{"formula": "H-covered Si(001)-2×1", "case": "reaction GeH3SiH3(g) + H* → GeH3* + SiH4(g) (exchange with a surface group; the molecule's Ge atom gives one of its own H atoms to the leaving group, and takes the surface's) at a surface Ge atom next to Ge, 2.36 nm² cell", "xc": "r2SCAN+rVV10", "length of the new Ge-Ge bond in the product [Å]": 2.42, "newly formed Ge–H bond distance in the final state [Å]": 1.53}